First-principles data

Task: estimate the LAK on r²SCAN geometries result for a hydroxyl's O at interstitial H (charge +1) in InGaZnO₄ (amorphous, low density, 5.24 g/cm³) (remark: such values missed their lab check; a learned potential made the glass; some sites aren't minima in HSE06; some sites include a lasting rearrangement of the glass).
Answer: average absolute ¹⁷O quadrupole coupling constant C_Q for the 6 sites where O is bonded to 2 In and 1 Zn 5.95 MHz, average absolute ¹⁷O quadrupole coupling constant C_Q for the 3 sites where O is bonded to 1 In and 1 Ga 6.44 MHz, size of the quadrupole coupling C_Q of ¹⁷O (mean over the 3 sites where it's bonded to 1 In, 1 Ga and 1 Zn) 6.11 MHz and average absolute ¹⁷O quadrupole coupling constant C_Q for the 3 sites where O is bonded to 1 In and 2 Zn 6.50 MHz